Calculations on layered hexagonal (held flat) AlN with B on 4.17% of the cation sites (stress-free, one quasi-random Al46B2N48 cell) with LDA (remark: not checked against measurements) yield a lattice constant a of 3.236 Å and a lattice constant c of 4.155 Å.